Q: What does GGA-PBEsol give for the band of the antisymmetric Hf-O stretch of OH bonded to two Hf (one mode per cell) at the reacting site after the step O-H* + O-MoO2Cl* → (O)2MoO2* + HCl (earlier: MoO2Cl2 binds at O-H and loses Cl as HCl) on hydroxylated (001) surface of monoclinic HfO2 with 7.6 bridging OH groups per nm² (1.1 nm² cell) (remark: not checked against measurements; the product may have lower forms; less sure, as it couples to atoms that were held)?
A: The surface-normal component of the infrared intensity per cell is 0.7 km/mol.